Calculations on MnTe (Cmcm) (-3% [010] uniaxial strain, lateral dimensions fixed) with PBEsol yield a density of electronic states g(E) within roughly 0.4 eV on either side of the Fermi level of 0.781 states/eV per atom, a largest on-site spin moment of 3.290 μ_B, an energy relative to the unstrained structure of 6.814 meV atom⁻¹ and a longitudinal stress in uniaxial tension (+) or compression (−) of -2.914 GPa. When unstrained MnTe (NiAs type, P63/mmc) is measured, the ordered moment is 5 μB (for Mn).